Fe4CoNi3Pt4 (space group Imm2) by r²SCAN → formation energy -0.20 eV per atom
(10-10)-oriented PdFeTe2 surface (space group P-3m1, No. 164), slab thickness = 10.3 Å by PET-OMat-S (machine-learned potential) → surface energy 0.39 J/m²
ordered InP0.5As0.25Sb0.25 (space group Cm, No. 8), carbon at the arsenic position (CAs) (site 2 of 2), 1 in every 6 substituted by r²SCAN → substitution energy 3.03 eV
Ba5Sr4Mg (space group P4/mmm, No. 123) by PBEsol → lowest optical phonon at the zone centre (negative if imaginary) 21.48 cm⁻¹